Simulation summary

compound & space group & case & theory & remark & result \\
\hline
an isolated pair of neutral Na and Pt atoms & - & lowest electronic state found, head-on collision, by centre-of-mass energy & scalar-relativistic Hartree-Fock & not checked against measurements & distance of closest approach at 300 eV 0.765 angstrom; distance of closest approach at 1000 eV 0.540 angstrom; distance of closest approach at 3000 eV 0.3711 angstrom \\
cubic nickel monoaluminide (NiAl) & Pm$\bar{3}$m, #221 & surface step with line direction [001] on the (110) plane, vicinal (430), terrace width = 14.2 Å, step height = 1 layer, unreconstructed, minimum-energy edge termination (PBEsol, midpoint μ), CN_min = 8 (Al), Al excess vs bulk + terraces = 0.5 atoms/period & r2SCAN+rVV10 on rescaled PBEsol geometries & such dipoles came out smaller than the few measured ones & step-edge dipole p$_{step}$ per unit cell along the step (positive if the work function drops) 0.279 D \\
InGaZnO$_4$ (amorphous) & - & In atom (bonded to 6 O; 2.92 Å from the defect) at interstitial H (charge +1; as a hydroxyl; nearest metals Ga at 2.5 Å, Zn at 2.5 Å, Zn at 2.7 Å, Ga at 2.7 Å and Ga at 2.8 Å) & LAK on r2SCAN geometries & such values missed their lab check, which had only other elements; a learned potential made the glass; includes a lasting rearrangement of the glass & QCC C_Q for In-115 208 MHz \\
the aqueous cleavage of the Si-O bond of Si(CH3)3-OSi(OH)3 (a cluster model of a silylated oxide or low-k film) by H2O2 (keeping its O-O bond) & - & 3 further explicit waters, etchant at 1 mol/L, associative path & r2SCAN-D4/SMD//B3LYP-D4 & this method missed its lab check; in ωB97M-V/SMD it lies below a neighboring minimum, so is no barrier from that side & ΔG(separated reactants → TS1) for Si-O formation with 2 H transfers at 25 °C 120.7 kJ mol⁻¹; Gibbs free energy of TS2 (Si–O bond cleavage with 2 H transfers) relative to the separated reactants at 25 °C 122.0 kJ mol⁻¹ \\
amorphous SiO$_2$ with a surface OH density of 4.1 nm⁻² & - & reaction O-H* + GaMe3 → O-GaMe2* + CH4 (first ligand exchange), cell area 1.45 nm² & rev-vdW-DF2//r2SCAN+rVV10 & not checked against measurements; one patch of a glass that a learned potential made & E(pre-reaction complex) − E(surface) − E(gas-phase reactant) -0.65 eV; E(separated products) − E(separated reactants) -1.62 eV; final-state energy with the by-product desorbed, referenced to the isolated reactants (best site found) -1.69 eV; ΔE (separated reactants → adsorbed products, before desorption) -1.70 eV; energy required to desorb the gaseous product 0.07 eV \\
a single Al adatom on Ti(0001) & - & - & DFT (PBEsol) & the same calculation in r2SCAN+rVV10 missed its lab check on barriers; the program warned about an electronic state & minimum activation energy for surface diffusion by hopping 0.054 eV \\
bare TiN(100) & - & C atom (bonded to H, 2 C and Hf; one of 5 alike) of intact adsorbed HfCp(NMe2)3, coverage 0.86 per nm² & r2SCAN+rVV10 & - & d_C-H 1.08 angstrom; shortest C–C bond length 1.40 angstrom; C-C bond length (max) 1.42 angstrom; d_C-Hf 2.69 angstrom; z coordinate relative to the highest non-hydrogen atom of the slab without adsorbate 5.0 angstrom \\
gaseous RhH(CH2CHCH2)I(CO) & - & - & ωB97X-D3(BJ) & - & total dipole moment 5.46 D \\
tetragonal Pt$_5$ZnP & P4/mmm, #123 & cell and coordinates from the r²SCAN meta-GGA & LAK & - & ballistic conductance per unit area across the (001) plane 0.486 ×10¹⁵ S/m²; ballistic conductance per unit area across the (100) plane 0.494 ×10¹⁵ S/m²; ballistic conductance per unit area across the (110) plane 0.496 ×10¹⁵ S/m²; ballistic conductance per unit area across the (101) plane 0.503 ×10¹⁵ S/m²; ballistic conductance per unit area across the (111) plane 0.504 ×10¹⁵ S/m² \\
V_O defect in the interface region of a-SiO$_2$ on a-InGaZnO$_4$ & - & 5.3 Å from interface 2 in a-InGaZnO$_4$, coordinated by 2 In and 2 Zn & HSE06 hybrid DFT & one site in one model & net spin magnetic moment in charge state 0 0.00 μB; shortest Zn-In distance across the vacancy in charge state 0 2.66 angstrom \\
one absorbed water molecule (undissociated or split into a hydroxyl pair) in an amorphous oxide with cation ratio In:Ga:Zn = 3:1:2 & - & mean over sites beside voids, Fermi level at the conduction band minimum, against water vapour & r2SCAN meta-GGA & a learned potential made the glass; not checked against measurements, and a related check on crystals missed; without dispersion & formation energy (charge 0, as two hydroxyls) -1.25 eV; formation energy (charge 0, as a whole molecule) -0.62 eV \\
Pca2_1 Hf$_{0.5}$Zr$_{0.5}$O$_2$ (011) slab in vacuum (8 cation layers) & - & polar axis c, Hf and Zr in alternate planes, with 1 × (O replaced by N on the positive face and H⁺ added on the negative face) per 37 Å² cell & r2SCAN on r2SCAN+rVV10 geometries & not checked against measurements; sensitive to the arrangement of H & vacuum level difference between the polar faces (positive minus negative) 0.26 eV \\